First-principles data

Crystal  Symmetry  Case  Functional  min. optical phonon freq. at Γ (imag. as negative) [cm^-1]
SnCO4  P4/nbm  -  MACE-MPA-0 (machine-learned potential)  69.09
W2CO  Cc  -  DFT (PBE)  -88.70
cubic strontium titanium oxide  Pm-3m  P = 16 GPa  rigid-ion Morse (force field)  200.9
Mn-Co compound MnCo7  P4/mmm  -  MEAM (force field)  139.3
SnZnSSe  P3m1  -  DFT (PBE)  31.90
CdHgSSe  P3m1  -  DFT (PBE)  29.17
TiIr2NbO8 (titanium iridium niobium oxide)  Cmmm  -  MACE-MPA-0 (machine-learned potential)  -129.3
TaNbP2 (tantalum niobium phosphide)  Imm2  -  SevenNet-0+D3(BJ) (machine-learned potential)  119.4